Computed values

## beta-Si3N4 (P63/m), O substituting for N (site 1 of 2), 1 in 16
PBE results
lattice constant a: 7.673 Å
lattice constant c: 2.948 Å
mean distance from the doped site to its 3 nearest neighbours: 1.824 Å
change in volume per atom: 1.106 %

## HfZr₂N₃ (No. 164)
LDA results
lattice constant a: 3.185 Å
lattice constant c: 7.824 Å
density: 9.732 g/cm³
mean distance to the nearest neighbour: 2.240 Å
shortest distance between two atoms: 2.225 Å

## rock-salt TaC (Fm-3m)
r2SCAN results
lattice constant a: 4.462 Å
density: 14.42 g/cm³
mean distance to the nearest neighbour: 2.231 Å
shortest distance between two atoms: 2.231 Å
measured: a = 4.454 Å (NaCl type, powder, 300 K, X-ray diffraction), density 14.48 g/cm³ (theoretical density)

## Cu2InAlO4 (C2/m)
LDA results
lattice constant a: 11.39 Å
lattice constant b: 3.012 Å
lattice constant c: 5.357 Å
density: 6.078 g/cm³
mean distance to the nearest neighbour: 1.864 Å
β of the conventional cell: 98.22 °

## LiNiP, thin (100)-oriented layer, about 8 Å thick (on the ordered crystal's own axes)
PBE results
lattice constant a: 3.725 Å
lattice constant b: 5.834 Å
mean distance to the nearest neighbour: 2.319 Å
height between the outermost atoms: 5.875 Å

## CdGa₂GeN₄ (No. 82), indium dopant on a cadmium site (In_Cd), under +1.5% of biaxial strain in the (001) plane, 1 in 4
PBEsol results
lattice constant a: 4.660 Å
lattice constant c: 9.142 Å
mean distance from the doped site to its 4 nearest neighbours: 2.158 Å
change in volume per atom: 0.712 %

## ordered SnS₁.₅Se₀.₅ (No. 156), arsenic dopant on a selenium site (As_Se), 1 in 4
r2SCAN+D3(BJ) results
lattice constant a: 3.679 Å
lattice constant c: 12.18 Å
mean distance from the doped site to its 3 nearest neighbours: 2.708 Å
change in volume per atom: -0.101 %

## Mg₂Cd (No. 63)
PBE results
lattice constant a: 3.256 Å
lattice constant b: 15.98 Å
lattice constant c: 5.036 Å
density: 4.082 g/cm³
mean distance to the nearest neighbour: 3.083 Å
shortest distance between two atoms: 3.068 Å

## Ir₂PtNiSi₄ (No. 6)
PBEsol results
lattice constant a: 5.317 Å
lattice constant b: 3.492 Å
lattice constant c: 5.985 Å

## ordered In₀.₅Al₀.₅As₀.₅Sb₀.₅ (No. 160)
PBEsol results
lattice constant a: 4.337 Å
lattice constant c: 21.12 Å

## ordered Bi₂S₁.₅Te₁.₅ (No. 1)
PBE+D3(BJ) results
lattice constant a: 4.190 Å
lattice constant b: 7.239 Å
lattice constant c: 9.905 Å

## Ta₂Si (No. 140)
LDA results
lattice constant a: 6.104 Å
lattice constant c: 5.024 Å
measured: a = 6.157, c = 5.04 Å (CuAl2 type)

## ordered Mg₀.₅Zn₀.₅Te (No. 160)
PBEsol results
lattice constant a: 4.403 Å
lattice constant c: 21.82 Å
density: 4.689 g/cm³
mean distance to the nearest neighbour: 2.670 Å
shortest distance between two atoms: 2.634 Å

## GeSi₃C₃Sn (No. 156), aluminum dopant on a silicon site (Al_Si) (next to 3 C), 1 in 12
PBEsol results
lattice constant a: 3.360 Å
lattice constant c: 11.51 Å
mean distance from the doped site to its 3 nearest neighbours: 2.075 Å
change in volume per atom: 0.560 %

## ordered Y₂Se₀.₅S₀.₅Te₂ (No. 44), iodine dopant on a tellurium site (I_Te) (site 1 of 2), 1 in 12
r2SCAN results
lattice constant a: 4.499 Å
lattice constant b: 19.75 Å
lattice constant c: 7.864 Å
mean distance from the doped site to its 4 nearest neighbours: 3.311 Å
change in volume per atom: 0.151 %

## CoAlO₃ (No. 148)
PBEsol results
lattice constant a: 4.786 Å
lattice constant c: 12.85 Å
density: 5.233 g/cm³
mean distance to the nearest neighbour: 1.863 Å
mean distance from Co to its 6 nearest neighbours: 1.904 Å